(11-23) Hf2NiGa3 surface in R-3m, No. 166 by r²SCAN => work function 4.12 eV
Ta4Ni3 in P6/mmm, No. 191 by r²SCAN => bulk modulus 226 GPa